Calculated properties

Mn4Co2SnSi (P-4m2), superlattice period 2 + 2 | DFT-PBEsol (remark: doubtful) | mean density of states in a window of roughly ±0.4 eV centred on E_F: 0.736 states/eV per atom | spin polarization around the Fermi energy: 38.01 % | maximum local spin moment: 2.980 Bohr magnetons
Ta3Zn (Pm-3n) | revTPSS | mean density of states in a window of roughly ±0.4 eV centred on E_F: 1.226 states/eV per atom
Sc2NiPd (P4/mmm), superlattice period 1 + 1 | WC+SOC | mean density of states in a window of roughly ±0.4 eV centred on E_F: 0.711 states/eV per atom
BaSrMg2Co2Ga4 (P4/mmm), superlattice period 2 + 2 | SOGGA | mean density of states in a window of roughly ±0.4 eV centred on E_F: 0.545 states/eV per atom
Sc3BiSbTe (P2/m), superlattice period 1 + 1 | DFT-HSE06 | mean density of states in a window of roughly ±0.4 eV centred on E_F: 0.340 states/eV per atom
Hf2WAl2Ga (C2/m) | DFT (LDA) | mean density of states in a window of roughly ±0.4 eV centred on E_F: 0.618 states/eV per atom
Ta2Pd5Ir5 (P2/c), superlattice period 2 + 2 | HISS | mean density of states in a window of roughly ±0.4 eV centred on E_F: 0.460 states/eV per atom
Sc8FeRuCo2 (P21212), 2 + 2 superlattice | DFT-PBEsol | mean density of states in a window of roughly ±0.4 eV centred on E_F: 1.069 states/eV per atom
BaSrAu3Al4As (Pmm2), superlattice period 1 + 1 | DFT-HSE06 | mean density of states in a window of roughly ±0.4 eV centred on E_F: 0.395 states/eV per atom
MnPd2Ge (Cmcm) | DFT-r2SCAN | mean density of states in a window of roughly ±0.4 eV centred on E_F: 0.343 states/eV per atom | spin polarization around the Fermi energy: -7.28 % | maximum local spin moment: 4.095 Bohr magnetons
Zr2Ta2Pt4SiGe3 (P1), superlattice period 2 + 2 | DFT-PBEsol | mean density of states in a window of roughly ±0.4 eV centred on E_F: 0.483 states/eV per atom
Zr4In2AlGa (Cmmm), 2 + 2 superlattice | DFT-r2SCAN (remark: doubtful: the k-mesh, or the interpolation on it, may be too coarse) | mean density of states in a window of roughly ±0.4 eV centred on E_F: 0.605 states/eV per atom
Ti3Ag3Pt2 (R-3m), superlattice period 1 + 1 | DFT (LDA) | mean density of states in a window of roughly ±0.4 eV centred on E_F: 1.115 states/eV per atom
Ni3C (P6_322) | DFT (LDA) | mean density of states in a window of roughly ±0.4 eV centred on E_F: 0.652 states/eV per atom
TaSeS (P3m1), superlattice period 3 + 3 | r2SCAN+D3(BJ) | mean density of states in a window of roughly ±0.4 eV centred on E_F: 0.475 states/eV per atom
RhNi3 (I4/mmm) | DFT-r2SCAN | mean density of states in a window of roughly ±0.4 eV centred on E_F: 1.070 states/eV per atom | spin polarization around the Fermi energy: -60.77 % | maximum local spin moment: 0.852 Bohr magnetons